{"formula": "Fe3Cu", "sg": "Pmm2", "xc": "r2SCAN+rVV10", "density of states N(E) averaged over approximately EF ± 0.4 eV [states/eV per atom]": 0.728, "spin polarization P close to the Fermi level [%]": -61.74, "max. atomic spin moment ms [μ_B]": 2.905, "M_orb for the most magnetic atomic species [μ_B]": 0.040, "ΔE relative to the P63/mmc configuration [meV/atom]": -5.413}
{"formula": "LaNdBiO2", "sg": "P4/mmm", "xc": "DFT (PBEsol)", "volume per atom [Å³ per atom]": 22.0}
{"formula": "Li2BeSiTe4", "sg": "P1", "case": "+3% biaxial strain in the (001) plane", "xc": "DFT (PBEsol)", "remark": "doubtful", "directionally averaged hole effective mass (harmonic mean) [m_0]": 0.625}
{"formula": "CdBe2S3", "sg": "Cc", "case": "on the lattice of MgBe2S3", "xc": "DFT (PBEsol)", "CBM effective mass [m_0]": 0.42}
{"formula": "LiCaLuF6", "sg": "P3", "case": "+1.6% uniaxial strain along [1-100], other dimensions held", "xc": "r2SCAN meta-GGA", "remark": "doubtful: the differences between the cells may be largely numerical noise or rounding", "CBM effective mass [m_0]": 0.58}
{"formula": "RbKSc2Sb2O", "sg": "I4mm", "xc": "SevenNet-l3i5 (machine-learned potential)", "volume per atom [Å³ per atom]": 27.3}
{"formula": "MnRu2As", "sg": "P4/mmm", "case": "spins 120° spiral", "xc": "DFT (PBEsol)", "magnetic moment [μB/atom]": 0.00}
{"formula": "Rb2TlAuH6", "sg": "Fm-3m", "xc": "PET-MAD-S 1.6 (machine-learned potential)", "formation enthalpy [eV/atom]": -0.03}